Simulation summary

When tetragonal Sr4SnTe5 (space group No. 79) is calculated with r²SCAN+rVV10, the elastic constant (C16) is -13.1 GPa. We ran DFT-r2SCAN on orthorhombic Ca6PtAu5 (space group No. 65) and found that its electrons per atom (filled shells, Pt 5d) is 9.5, its band centre from the Fermi level (filled shells, Pt 5d) is -2.79 eV, its electrons per atom (filled shells, Au 5d) is 9.9 and its band centre from the Fermi level (filled shells, Au 5d) is -4.80 eV. We ran DFT-r2SCAN on tetragonal Sr5MgGa4 (space group No. 123) and found that its interband ε2 (3 eV) is 5.1 and its interband ε2 (5 eV) is 3.8. When Bi2CdCoO6 (space group P1) is calculated with r²SCAN+U shifted to the HSE06 gap, the refractive index at long wavelengths is 2.49, the electronic permittivity is 6.22, the refractive index at 589 nm is 3.51, the birefringence at long wavelengths is 0.092, the birefringence at 589 nm is 0.539 and the onset of direct absorption at 1 per μm is 2.02 eV. We ran DFT-HSE06 on ScCmGe2O7 (space group C2) and found that its calculated band gap is 4.95 eV. We ran DFT-r2SCAN on Sc5Pd6Ag (space group Immm) and found that its field gradient Vzz (Ag) is -1.76 ×10²¹ V/m² and its field gradient's asymmetry (Ag) is 0.67. We ran DFT-r2SCAN on rruffite (Ca2Cu(AsO4)2·2H2O) and found that its elastic constant (C11) is 122 GPa, its elastic constant (C12) is 50.2 GPa, its elastic constant (C13) is 50.2 GPa, its elastic constant (C22) is 152 GPa, its elastic constant (C23) is 41.0 GPa and its elastic constant (C33) is 137 GPa. When triclinic LiHg2Br5 (space group No. 1) is calculated with r²SCAN+rVV10 shifted to the HSE06 gap, the refractive index at long wavelengths is 2.06, the electronic permittivity is 4.23, the refractive index at 589 nm is 2.15, the birefringence at long wavelengths is 0.342, the birefringence at 589 nm is 0.398 and the Abbe number is 14. We ran DFT-r2SCAN on Ca2MgAu4Zn3 (space group P-4m2) and found that its unscreened plasma energy of free electrons is 5.39 eV, its least unscreened plasma energy over polarisations is 4.77 eV, its lowest plasmon is 8.26 eV, its plasmonic quality −ε1/ε2 at 633 nm is 1.7, its sunlight absorbed by an opaque piece is 21 % and its daylight through a 10 nm film is 36 %. When tetragonal Y3MgRu2 (space group No. 123) is calculated with DFT-r2SCAN, the resistivity times mean free path along worst axis is 14.9 ×10⁻¹⁶ Ω m². When Ba2Pd4CuSn3 (space group P-4m2) is calculated with DFT-r2SCAN, the permittivity at 633 nm (ε1) is -5.3 and the permittivity at 633 nm (ε2) is 9.8. We ran DFT-r2SCAN on tetragonal FrCu2F6 (space group No. 141) and found that its states at the Fermi level is 0.11 per eV per atom. We ran r²SCAN+rVV10 shifted to the HSE06 gap on Na3AcSb2Se6 (space group C2/m) and found that its refractive index at 589 nm (perpendicular to the ab plane) is 3.27, its refractive index at 589 nm (along b) is 3.64 and its refractive index at 589 nm (along a) is 3.66. We ran DFT-r2SCAN on Sc5FeCu4 (space group P4/mmm) and found that its field gradient Vzz (Fe) is -3.33 ×10²¹ V/m² and its field gradient's asymmetry (Fe) is 0.00. When monoclinic Tl2CuHgCl6 (space group No. 12) is calculated with r²SCAN+U+rVV10, the mean Bader charge (Tl) is 0.78 e, the mean Bader charge (Cu) is 1.00 e, the mean Bader charge (Hg) is 0.91 e and the mean Bader charge (Cl) is -0.58 e. We ran DFT-r2SCAN on hexagonal MgCu2In (space group No. 194) and found that its nearest neighbours (Cu–Cu) is 2.51 Å, its nearest neighbours (Cu–In) is 2.63 Å and its nearest neighbours (Mg–Cu) is 2.73 Å. When orthorhombic Sr4AgSn3 (space group No. 25) is calculated with DFT-r2SCAN, the net magnetic moment is 0.09 μB per atom. We ran DFT-r2SCAN on cubic Sr4CaRu3O12 (space group No. 229) and found that its nearest neighbours (Ru–O) is 1.87 Å, its nearest neighbours (Ca–O) is 2.15 Å and its nearest neighbours (Sr–O) is 2.84 Å. When tetragonal Ti2InSb3 (space group No. 115) is calculated with DFT-r2SCAN, the mean Bader charge (Ti) is 1.24 e, the mean Bader charge (In) is -0.05 e and the mean Bader charge (Sb) is -0.81 e. When CaNi2In2 (space group C2/m) is calculated with DFT-r2SCAN, the resistivity times mean free path along worst axis is 26.6 ×10⁻¹⁶ Ω m². When orthorhombic HfGa3Al2 (space group No. 65) is calculated with DFT-r2SCAN, the field gradient Vzz (Hf) is 2.49 ×10²¹ V/m², the field gradient's asymmetry (Hf) is 0.22, the quadrupole coupling size (Hf) is 203 MHz, the highest NQR line (Hf) is 43.2 MHz, the field gradient Vzz (Al) is 1.06 ×10²¹ V/m² and the field gradient's asymmetry (Al) is 0.67. When monoclinic CsAg2BiS3 (space group No. 14) is calculated with r²SCAN+rVV10, the field gradient Vzz (Cs) is -8.49 ×10²¹ V/m², the field gradient's asymmetry (Cs) is 0.64, the quadrupole coupling size (Cs) is 0.704 MHz, the highest NQR line (Cs) is 0.144 MHz, the field gradient Vzz (Bi) is 4.80 ×10²¹ V/m² and the field gradient's asymmetry (Bi) is 0.63. When monoclinic Sr2CaGe2N2 (space group No. 11) is calculated with DFT-r2SCAN, the volume is 21.3 Å³ per atom. We ran DFT-r2SCAN on tetragonal ScMnCoSi2 (space group No. 119) and found that its net magnetic moment is 0.72 μB per atom.